Simulation summary

compound; case; theory; remark; result
Ta substituting for Co at the coincidence interface of Si-terminated CoSi2(111) with Ta-terminated WC-type TaN(0001); one solute atom per 0.86 nm², with TaN strained -2.2% and -2.2% to fit a 7:12 surface-cell match at 10.9° rotation; r²SCAN; "this method missed its lab check; an idealized interface, with no sites tried inside the TaN; the conductor would break within itself first"; "Rice-Wang change in the work of separation per solute atom (negative if embrittling) (solute on the TaN fracture surface) 2.04 eV; change in the work of separation per area (solute on the TaN fracture surface) 0.38 J/m²"
C54 TiSi2(001)/3C-SiC(111) (Si-terminated) coincidence interface with Ru at a substitutional Si site; one solute atom in 0.59 nm², cells matched 3:7 at the surfaces, in-plane twist 10.7°, SiC strains 1.6% and 1%, abc setting ordered shortest to longest; GGA-PBEsol; "the same calculation in r2SCAN missed its lab check; an idealized interface, with no sites tried inside the SiC; may depend strongly on the coverage; includes a transfer of charge that parted faces wouldn't have"; Rice-Wang change in the work of separation per solute atom (negative if embrittling) (solute on the SiC fracture surface) 2.85 eV
Br at the Σ3 (111)[1-10] symmetric tilt grain boundary in bcc Mo; one solute atom per 0.69 nm²; GGA-PBEsol; only its sign in r2SCAN was checked against measurements; Rice-Wang change in the work of separation per solute atom (negative if embrittling) (solute left where the cleavage finds it) -4.29 eV
Ag impurity at the (11-23) symmetric tilt boundary with [1-100] tilt axis in hexagonal close-packed Ru; area per solute atom of 0.83 nm²; RPBE; only its sign in r2SCAN was checked against measurements; Rice-Wang change in the work of separation per solute atom (negative if embrittling) (solute at its most stable site on either fracture surface) -1.41 eV
interstitial carbon (C) at the coincident interface between N-terminated wurtzite AlN(000-1) and Al3Sc(111); one solute atom per 1.16 nm², with AlN strained 3.2% and 3.2% to fit a 4:13 surface-cell match at 13.9° rotation; GGA-PBEsol; "the same calculation in r2SCAN missed its lab check; an idealized interface, with no sites tried inside the AlN; the conductor would break within itself first; the fracture surfaces are metastable; includes a transfer of charge that parted faces wouldn't have"; Rice-Wang change in the work of separation per solute atom (negative if embrittling) (solute on the AlN fracture surface) -1.79 eV
Cl on a Si site at the Si-terminated NiSi2(111)/N-terminated TiN(111) coincidence interface; one solute atom per 0.88 nm², with TiN strained -2.8% and -2.8% to fit a 7:12 surface-cell match at 10.9° rotation; RPBE; "the same calculation in r2SCAN missed its lab check; an idealized interface, with no sites tried inside the TiN; the fracture surfaces are metastable; a lower, rearranged form isn't counted; the conductor would break within itself first"; Rice-Wang change in the work of separation per solute atom (negative if embrittling) (solute on the NiSi2 fracture surface) -3.24 eV
Co at the coherent interface of Cu(111) with two sheets of h-BN; one solute atom per 0.66 nm², matched at 1:1 surface cells, rotated by 0°, BN strained by 0.7% and 0.7%; rev-vdW-DF2; "the same calculation in r2SCAN missed its lab check; an idealized interface, with no sites tried inside the BN; includes a transfer of charge that parted faces wouldn't have"; Rice-Wang change in the work of separation per solute atom (negative if embrittling) (solute on the BN fracture surface) 3.82 eV
Σ5 (310)[001] symmetric tilt coincidence-site-lattice boundary in CsCl-type RhAl with Sn occupying the Rh site; area per solute atom of 0.84 nm²; GGA-PBEsol; not checked against measurements; Rice-Wang change in the work of separation per solute atom (negative if embrittling) (solute at its most stable site on either fracture surface) -3.01 eV
Si→Cl substitution at the coincident-site-lattice interface of C54 TiSi2(001) and 2H (wurtzite) AlN(000-1) with N termination; one solute atom in 0.79 nm², cells matched 4:9 at the surfaces, in-plane twist 0.1°, AlN strains 2.5% and 1.9%, abc setting ordered shortest to longest; r²SCAN; "this method missed its lab check; an idealized interface, with no sites tried inside the AlN; may depend strongly on the coverage; the conductor would break within itself first; the fracture surfaces are metastable"; "Rice-Wang change in the work of separation per solute atom (negative if embrittling) (solute on the TiSi2 fracture surface) -2.73 eV; change in the work of separation per area (solute on the TiSi2 fracture surface) -0.56 J/m²"
Mg at the coincidence interface of Ir(111) with β-Si3N4(0001); one solute atom per 1.60 nm², matched at 25:3 surface cells, rotated by 30°, Si3N4 strained by 3.2% and 3.2%; GGA-PBEsol; "the same calculation in r2SCAN missed its lab check; an idealized interface, with no sites tried inside the Si3N4; the fracture surfaces are metastable"; Rice-Wang change in the work of separation per solute atom (negative if embrittling) (solute on the Ir fracture surface) 0.75 eV
Ge substituting for Al at the Σ5 (310)[001] symmetric tilt grain boundary in θ-CuAl2; one solute atom per 0.91 nm²; r²SCAN; not checked against measurements; "Rice-Wang change in the work of separation per solute atom (negative if embrittling) (solute left where the cleavage finds it) -0.32 eV; change in the work of separation per area (solute left where the cleavage finds it) -0.06 J/m²; free-surface segregation energy from a substitutional site in bulk CuAl2 (negative if bound) (solute left where the cleavage finds it) -0.49 eV"
Ge at the Mo(110)/TiN(001) coincidence interface; one solute atom per 0.84 nm², with TiN strained -1.9% and -4.1% to fit a 12:10 surface-cell match at 26.2° rotation; r²SCAN; "this method missed its lab check; an idealized interface, with no sites tried inside the TiN; the fracture surfaces are metastable"; "Rice-Wang change in the work of separation per solute atom (negative if embrittling) (solute on the Mo fracture surface) -1.88 eV; change in the work of separation per area (solute on the Mo fracture surface) -0.36 J/m²"